First-principles data

LAK on r2SCAN geometries gives an O atom (bonded to 2 Ga and 1 Zn; to 1 In, 1 Ga and 1 Zn without the defect; 2.47 Å from the defect) at an O vacancy holding one H (charge -1; as H on metal; the missing O was bonded to 1 In, 1 Ga and 1 Zn; nearest metals Zn at 1.6 Å, In at 2.0 Å, Ga at 2.5 Å, Zn at 3.1 Å and Zn at 3.5 Å) in amorphous InGaZnO₄ generated with a cooling rate of 270 K/ps (remark: such values missed their lab check; a learned potential made the glass; it may ionize in a larger cell; metals trap two of the electrons, and in HSE06 such forms are almost never as stable as charge +1; includes a lasting rearrangement of the glass) a C_Q (e²qQ/h) of ¹⁷O of 4.86 MHz.
HSE06 on r2SCAN geometries predicts that an O atom (bonded to 4 Zn; 3.92 Å from the defect) at an O vacancy holding one H (charge +1; as H on metal; the missing O was bonded to 1 In and 3 Zn; nearest metals Zn at 1.7 Å, In at 2.2 Å, Zn at 2.4 Å, Zn at 2.5 Å and In at 3.3 Å) in amorphous oxide of In and Zn in the atomic ratio 1:1 (remark: such values missed their lab check; a learned potential made the glass) has a C_Q (e²qQ/h) of ¹⁷O of 2.15 MHz.
LAK on r2SCAN geometries predicts that an O atom (bonded to 2 Ga and 1 Zn; 3.62 Å from the defect) (the higher in coupling of 2 such) at interstitial H (charge -1; as a hydroxyl; nearest metals Ga at 2.4 Å, Zn at 2.6 Å, In at 2.9 Å, Zn at 3.0 Å and Zn at 3.0 Å) in amorphous In-Ga-Zn-O (In:Ga:Zn = 1:3:2) (remark: such values missed their lab check; a learned potential made the glass; metals trap two of the electrons, and in HSE06 such forms are almost never as stable as charge +1; includes a lasting rearrangement of the glass) has a C_Q (e²qQ/h) of ¹⁷O of 5.45 MHz.
HSE06 on r2SCAN geometries gives an O atom (bonded to 1 In and 3 Zn; 3.64 Å from the defect) at interstitial H (charge +1; as a hydroxyl; nearest metals Zn at 2.6 Å, Zn at 2.6 Å, In at 2.6 Å, Zn at 2.8 Å and Zn at 2.8 Å) in amorphous In-Ga-Zn oxide (In:Ga:Zn = 5:1:6) (remark: such values missed their lab check; a learned potential made the glass; includes a lasting rearrangement of the glass) a C_Q (e²qQ/h) of ¹⁷O of -2.48 MHz.
LAK on r2SCAN geometries gives an O atom (bonded to 1 In and 3 Zn; 3.19 Å from the defect) at interstitial H (charge -1; as H on metal; nearest metals Ga at 1.7 Å, In at 1.9 Å, Zn at 2.7 Å, In at 3.1 Å and Zn at 3.2 Å) in amorphous In-Ga-Zn-O (In:Ga:Zn = 1:1:2) (remark: such values missed their lab check; a learned potential made the glass; usually not the lowest form at this charge) a C_Q (e²qQ/h) of ¹⁷O of 2.20 MHz.
DFT (r2SCAN) predicts that an O atom (bonded to 2 In, 1 Ga and 1 Zn at 1.88 to 2.28 Å) (the higher in coupling of 2 such) in amorphous In-Ga-Zn-O (In:Ga:Zn = 3:1:1) (quenched sample no. 2, free of defects) (remark: such values missed their lab check; a learned potential made the glass) has a C_Q (e²qQ/h) of ¹⁷O of 2.93 MHz and an asymmetry η_Q of the quadrupole coupling tensor of 0.57.
HSE06 on r2SCAN geometries predicts that an O atom (bonded to 2 In and 1 Zn; 3.02 Å from the defect) at an O vacancy holding two H (charge 0; as two H on metals; the missing O was bonded to 2 In and 1 Ga; nearest metals Ga at 1.8 Å, In at 2.1 Å, In at 2.4 Å, Ga at 3.4 Å and Zn at 3.5 Å) in amorphous In-Ga-Zn-O (In:Ga:Zn = 3:1:2) (remark: such values missed their lab check; a learned potential made the glass) has a C_Q (e²qQ/h) of ¹⁷O of 5.57 MHz.
DFT (r2SCAN) gives an O atom (bonded to 2 In, 1 Ga and 1 Zn; 2.68 Å from the defect) at an O vacancy holding one H (charge -1; as H on metal; the missing O was bonded to 2 In and 2 Zn; nearest metals Zn at 2.0 Å, In at 2.1 Å, In at 2.3 Å, Zn at 2.4 Å and Ga at 2.7 Å) in amorphous In-Ga-Zn-O (In:Ga:Zn = 2:1:2) (remark: such values missed their lab check; a learned potential made the glass; it may ionize in a larger cell; metals trap two of the electrons, and in HSE06 such forms are almost never as stable as charge +1) a C_Q (e²qQ/h) of ¹⁷O of 3.42 MHz and an asymmetry η_Q of the quadrupole coupling tensor of 0.68.